Crystal & Space group & Case & Method & Remark & Result \\
\hline
monoclinic ZrO$_2$ & - & oxygen interstitial, charge -2 & DFT-r2SCAN & such values missed their lab check, which had only other elements & initial-state ΔE$_B$(Zr 3d), defective minus perfect crystal, for a single atom 2.1 Å from the defect centre (lower signed value of 2 site types there) -0.51 eV; initial-state ΔE$_B$(Zr 3d) w.r.t. perfect crystal (one atom at r = 2.1 Å from defect center, higher-valued of 2 site types at this r) -0.22 eV; Zr 3d binding energy shift relative to defect-free bulk in the initial-state approximation (single atom 2.2 Å from the defect centre) -0.40 eV; Zr 3d binding energy shift relative to defect-free bulk in the initial-state approximation (single atom 3.2 Å from the defect centre) -0.30 eV; initial-state ΔE$_B$(Zr 3d), defective minus perfect crystal, for a single atom 3.3 Å from the defect centre (lower signed value of 2 site types there) -0.34 eV; initial-state ΔE$_B$(Zr 3d) w.r.t. perfect crystal (one atom at r = 3.3 Å from defect center, higher-valued of 2 site types at this r) -0.25 eV \\
HfZrO$_4$ & Pc & oxygen–zirconium divacancy, polar orthorhombic phase, Hf and Zr in alternate (001) planes, charge -2, on the O site with 2 Zr at 2.04 to 2.16 Å and 1 Hf at 2.13 Å & DFT-r2SCAN & such values missed their lab check, which had only other elements & Zr 3d binding energy shift relative to defect-free bulk in the initial-state approximation (single atom 3.1 Å from the defect centre) -0.22 eV; Zr 3d binding energy shift relative to defect-free bulk in the initial-state approximation (single atom 3.5 Å from the defect centre) -0.60 eV \\